Computed values

Q: What does GGA-PBEsol give for a (110) slab of Ca2Ni3O8 (C2/m, #12) (slab thickness = 5.0 Å)?
A: The EA is 4.92 eV.

Q: What does HSE06+D3(BJ) give for a two-dimensional (2D) nanosheet of ZrSHBr (R3m, #160) (4 ML) (remark: doubtful: the run may have ended in a false, metastable or unconverged electronic or spin state)?
A: The EA is 6.76 eV.

Task: estimate the r²SCAN result for a (001) slab of LaO3 (Cmcm, #63) (slab thickness = 8.3 Å).
Answer: EA 3.62 eV

Task: estimate the DFT-LDA result for the (11-20) surface of CsRbPtC2 (P3m1) (11.0 Å film).
Answer: EA 1.42 eV